Simulation summary

With harmonic transition-state theory on optB88-vdW//rev-vdW-DF2, we obtain for the reaction AlH3(N(CH3)3)* → AlH3* + N(CH3)3* on Al-terminated Ni2Al3(10-11) (remark: the same calculation in rev-vdW-DF2 missed its lab check on barriers; the barrier may be too low, as DFT didn't follow the whole path) a log10 kf(200 °C) in s⁻¹ of 3.5, a log10 kf(300 °C) in s⁻¹ of 5.3, a log10 kf(400 °C) in s⁻¹ of 6.6, a log10 of the reverse rate constant in s⁻¹ at 300 °C, per site at unit coverages of 4.9 and a log10 γ at 300 °C, γ = reaction probability per gas-surface collision of 0.0.
Calculations on a Zn atom (with a share of the trapped electrons; neighbours O at 1.92, 1.93 and 1.98 Å; nearest metal Ga at 2.32 Å; 4.32 Å from the defect) at interstitial H (charge -1; as a hydroxyl; nearest metals In at 2.6 Å, Ga at 2.8 Å, In at 2.9 Å, Ga at 3.0 Å and In at 3.1 Å) in amorphous indium gallium zinc oxide with an atomic ratio of In:Ga:Zn = 2:3:1 with HSE06 on r2SCAN geometries (remark: such values missed their lab check; a learned potential made the glass; metals trap two of the electrons, and in HSE06 such forms are almost never as stable as charge +1; includes a lasting rearrangement of the glass; the sign means little, as η is near 1) yield a ⁶⁷Zn NQCC (C_Q) of -9.8 MHz and a quadrupole asymmetry parameter η of 0.96.